DFT results

[DFT-r2SCAN] glassy InGaZnO4, In atom (bonded to 4 O and 1 H; to 5 O without the defect; 2.34 Å from the defect) at an O vacancy holding one H (charge +1; as H on metal; the missing O was bonded to 1 In, 1 Ga and 1 Zn; nearest metals Ga at 1.7 Å, Zn at 2.1 Å, In at 2.3 Å, Zn at 2.8 Å and Zn at 3.0 Å) (remark: such values missed their lab check, which had only other elements; a learned potential made the glass; the sign means little, as η is near 1): ¹¹⁵In quadrupolar coupling constant C_Q = -362 MHz, η (EFG) = 0.95